Simulation summary

Ru growth on Ru(10-15) by thermal ALD, half-cycle A: Ru(Me-amd)2(CO)2, half-cycle B: N2H4, doses: 10 Pa for 2 s then 100 Pa for 10 s, with 5 s purges, Me-amd: N,N'-dimethylacetamidinate by a mean-field microkinetic model on r²SCAN+rVV10//rev-vdW-DF2 (worse than guessing on published processes) (remark: this model missed its lab check; every site acts as a step edge in the model; the precursor already loosens a ligand as it lands; the model has no sink for the precursor's carbon, so any that stays limits growth; no growth of Ru, with solid C favoured; that may be false, as this functional puts deposition too far uphill) => net Ru growth per cycle (200 °C) 0.0059 atoms/nm²
amorphous SiOCN network in which 11% of the atoms are hydrogen (simulation cell Si40O40N18C10H14), reaction Si-C + HCl → Si-Cl + H-C of one molecule with one Si-C bond, attack at the Si of one SiO2C2 unit, 1.88 Å bond taken as typical, leaving C attached to 2 H and 2 Si at 106°, 107° and 120° to this bond by rev-vdW-DF2 on r²SCAN+rVV10 geometries (remark: the same calculation in r2SCAN+rVV10 missed its lab check on reaction energies; the glass is a bond-switching model) => reaction energy (from the free gas and the empty glass, negative if favourable) 0.04 eV
clean Mo(110), band of the up-and-down vibration of H bonded to three Mo (mixed with the in-plane vibration of H bonded to three Mo; the higher in wavenumber of 2 such; one mode per cell) at the reacting site after the step SiH3* → SiH2* + H* (earlier: SiH4 dissociates at its bond to H), supercell cross-section 1.1 nm² by r²SCAN+rVV10 (remark: not checked against measurements; the product may have lower forms) => infrared intensity (per cell, field normal to the surface) 0.2 km/mol
shorted thin-film capacitor of wurtzite-structured Al0.67Sc0.33N(0001) with Ti-terminated TiN(111) as top and bottom electrodes, 8 cation planes thick, ordered alloy with zigzag chains of the rarer cation, rock-salt TiN strained to fit the film, single domain, with Mg in place of all the outermost cations at its top interface, at the top electrode by r²SCAN+rVV10 (remark: this method missed its lab check; the electrode is strained by up to 5.6%; an interface reacted; includes any change in the interface's bonding) => change in the electron barrier on polarization switching (pointing away from the electrode minus toward it) 0.38 eV, effective screening length 0.015 Å
clean monoclinic ZrO2(-111) surface, O atom (bonded to 2 O, and to Zr of the surface) of intact adsorbed O3, surface coverage 0.75 nm⁻² by PBEsol ΔSCF on r²SCAN+rVV10 geometries (remark: its lab check passed, but had no case like this; less sure, as electrons probably drifted into a level that the hole pulls down) => core-level O 1s binding energy (from the vacuum level of the adsorbate-free surface, calibrated to one measured line) 540.14 eV, core-level O 1s binding-energy shift (relative to the substrate's own line) 4.80 eV
hydroxylated β-Ga2O3(010) (5.8 terminal OH/nm², 5.8 bridging OH/nm²), C atom (in C4H12N2Sn; bonded to 3 H and N; one of 4 alike) of the adsorbed product of the step O-H* + O-Sn(NMe2)3* → (O)2Sn(NMe2)2* + HNMe2 (earlier: Sn(NMe2)4 binds at O-H and loses NMe2 as HNMe2), surface coverage 0.73 nm⁻² by HSE06 ΔSCF on r²SCAN+rVV10 geometries (remark: not checked against measurements; the product may have lower forms) => core-level C 1s binding-energy shift (relative to C bonded to 3 H and N in gaseous Sn(NMe2)4) -0.96 eV
hydroxylated m-HfO2(-111) with 2.3 terminal OH, 2.3 bridging OH and 2.3 H2O per nm², F atom (bonded to Hf of the surface; accepting an H bond from O) of reacted XeF2 (split into Xe (with no bond to the surface) and 2 × F (on Hf)), surface coverage 0.76 nm⁻² by HSE06 ΔSCF on r²SCAN+rVV10 geometries (remark: not checked against measurements; other products may be lower) => core-level F 1s binding-energy shift (relative to F bonded to Xe in gaseous XeF2) -2.85 eV
TiN(111), with a full layer of NH in the places of the next N, etch step *NH + HF(g) → F (on 1 Ti) + *NH-H (HF splitting its H-F bond), 0.93 nm^2 surface supercell by r²SCAN+rVV10 => Bader charge of the reacting Ti atom at the transition state 2.06 e, Bader charge of the reacting N atom at the transition state -1.41 e, Bader charge of the reacting F atom at the transition state -0.80 e, Bader charge of the reacting H atom at the transition state 0.41 e
Rh_Nb in Nb(110) (site depth 4.6 Å) by rev-vdW-DF2 => height of Rh above the clean surface's top atoms -4.61 Å, displacement of Rh from the lattice site 0.03 Å, distance from Rh to the nearest Nb 2.80 Å, Bader charge of Rh -1.32 e, largest displacement of a host atom 0.07 Å
Ir [Fm-3m, #225], cleavage along a (111) plane decorated with He interstitials, 1 He per 4 primitive in-plane unit cells (planar density 3.91 × 10¹⁴ cm⁻²), electrically neutral cell, fracture plane between layers initially 2.22 Å apart by r2SCAN => rigid separation energy (rigidly separated, far apart) 2.896 J/m²
a-InGaZnO (In:Ga:Zn = 3:1:1), O atom (bonded to 1 Ga and 2 Zn; 3.18 Å from the defect) at an O vacancy with one H 2.2 Å away (charge -1; as H on metal; the missing O was bonded to 2 In and 1 Zn; the metals nearest to the vacant site are In at 1.6 Å, Zn at 1.7 Å, In at 2.4 Å, Ga at 3.3 Å and In at 3.5 Å) by HSE06 on r²SCAN geometries (remark: such values missed their lab check; a learned potential made the glass; it may ionize in a larger cell; metals trap two of the electrons, and in HSE06 such forms are almost never as stable as charge +1) => quadrupole coupling C_Q of ¹⁷O 4.36 MHz
interstitial H in amorphous In-W oxide (In:W = 5:1), charge -1, with H bonded to In at 1.71 Å, and 2.41 Å from the nearest O by r2SCAN (remark: a learned potential made the glass; this method's wavenumbers just missed their lab check) => highest harmonic wavenumber of H 1875 cm-1, Bader charge of H -0.30 e
corundum (Al2O3), complex formed by calcium incorporated on the aluminum sublattice and carbon incorporated on the oxygen sublattice (Ca_Al–C_O), charge -1, spin 1, about C1 symmetry, nucleus: O with 3 Al at 1.81 to 1.98 Å and 1 Ca at 2.27 Å, 2.71 Å from the atom with the most spin by r²SCAN on HSE06 geometries => quadrupole coupling eQVzz/h of ¹⁷O 3.03 MHz, net spin on the atom (in its Voronoi cell) 0.051 electrons
amorphous In-Ga-Zn oxide (In:Ga:Zn = 1:4:1), Ga atom (bonded to 4 O; 3.38 Å from the defect) at an O vacancy with one H 2.5 Å away (charge +1; as H on metal; the missing O was bonded to 3 Ga; the metals nearest to the vacant site are Ga at 1.8 Å, Ga at 2.2 Å, Ga at 2.3 Å, Zn at 2.8 Å and Ga at 3.1 Å) by r2SCAN (remark: not checked against measurements; a learned potential made the glass; without the cell's charged background, about 0.2 eV higher per unit of positive charge; with the core hole its sign may differ) => initial-state Ga 1s binding-energy shift (relative to its element's mean in the defect-free film) -0.13 eV, initial-state Ga 1s binding-energy shift (relative to the same atom without the defect) 0.28 eV
HfAl2O5 glass, one H2 molecule, lowest-energy site in one cell, centered 2.29 Å from the nearest atom of the pristine glass, shortest contact H–O 2.01 Å by r²SCAN+rVV10 (remark: not checked against measurements; a learned potential made the glass; for the intact gas, which may also react with the glass) => solution energy (from the free gas, negative if bound) 0.34 eV, zero-point correction to the solution energy 0.15 eV
CH2C(O)CHC(CH2)O* dissociation to CH2C(O)CHC(CH)O* + H* at the (100) surface of rhodium by r²SCAN+rVV10//rev-vdW-DF2 (remark: the same calculation in rev-vdW-DF2 missed its lab check) => activation barrier from the adsorbed reactant 0.81 eV
organosilicate glass (SiCOH) with CH2 as a quarter of its bridges (modelled as Si32C16O48H32), reaction Si-O + H2S → Si-SH + H-O of one molecule with one Si-O bond, at one 1.64 Å bond picked for a low transition state, with the attacked Si bonded to 3 O and 1 C, and the leaving O to 2 Si at an angle of 135° to the bond by PBE0-D3(BJ) on r²SCAN+rVV10 geometries (remark: the same calculation in r2SCAN+rVV10 missed its lab check on reaction energies; the glass is a bond-switching model) => reaction energy (from the free gas and the empty glass, negative if favourable) 0.62 eV
vacant N site near the boundary between Si3N4 and GaN(1-100), distance to interface 2 = 5.2 Å, in a-Si3N4, Si coordination number 3 by HSE06 (remark: one site in one model; this method missed its lab check) => isotropic Si-29 hyperfine coupling of the atom with the most spin (charge state 0) -1004.0 MHz
threefold-coordinated Ge with two Si and one Ge neighbours and an unpaired dangling bond, near SiO2 on relaxed Si0.5Ge0.5(001), 0.9 Å into the Si0.5Ge0.5 from interface 1, total charge -1, reaction: Ge-H + H in a bond of the channel → bare Ge + H2 by r2SCAN (remark: one path at one site in one model; the bonds that change differ from those named; only H's modes are counted; the same calculation in HSE06 missed its lab check) => zero-point correction to the forward barrier (with hydrogen) -0.054 eV, zero-point correction to the forward barrier (with deuterium) -0.039 eV, zero-point correction to the reverse barrier (with hydrogen) -0.046 eV, zero-point correction to the reverse barrier (with deuterium) -0.032 eV, zero-point correction to the reaction energy (with hydrogen) -0.009 eV, zero-point correction to the reaction energy (with deuterium) -0.006 eV
3R-MoS2 [R3m], interstitial Cr by DD-RSH-CAM (remark: a lower state may be missing; a less sure level; may be too deep; less sure for a partly filled d or f shell; this method missed its lab check) => transition level below conduction band (+1/0) 0.09 eV
amorphous Ga-Zn oxide (Ga:Zn = 1:1), Zn atom (bonded to 4 O at 1.91 to 2.05 Å), defect-free, quenched sample 3 by LAK on r²SCAN geometries (remark: such values missed their lab check; a learned potential made the glass) => quadrupole coupling C_Q of ⁶⁷Zn -23.9 MHz
the reactant complex of the gas-phase ligand exchange TiH2F2 + AlH3 → TiH3F + AlH2F, singlet by PW6B95-D3(BJ)//ωB97X-D3(BJ) (remark: not checked against measurements) => enthalpy at 298 K relative to the separated reactants -150.9 kJ/mol
bare Co(0001), C atom (in C2H5; bonded to 2 H and C, and to 3 Co of the surface) of the adsorbed product of the step ZnEt2 → ZnEt* + Et*, coverage 1.19 per nm² by r²SCAN+rVV10 (remark: the product may have lower forms) => shortest bond length C-H 1.11 Å, longest bond length C-H 1.12 Å, bond length C-C 1.53 Å, shortest bond length C-Co (to the surface) 2.17 Å, longest bond length C-Co (to the surface) 2.19 Å, height above the adsorbate-free surface's top heavy atom 1.7 Å
the aqueous cleavage of the Al-N bond of AlCl2(H2O)-NHAl(OH)2(H2O) (a cluster model of AlN) by H2O2 (keeping its O-O bond), 3 further explicit waters, etchant at 1 mol/L, an alternative to the lowest path found, a path on which the metal first binds the new group by r²SCAN-D4/SMD//B3LYP-D4 (remark: this method missed its lab check; the metal has fewer neighbors than in many solids, so may react far more easily than its film; the metal may hold too few waters; ωB97M-V's barriers on metals are below measured ones; forms with a further bridge, which can be much lower, were left out) => Gibbs energy barrier at 25 °C (largest rise from the reactants or any minimum reached first) 76.6 kJ/mol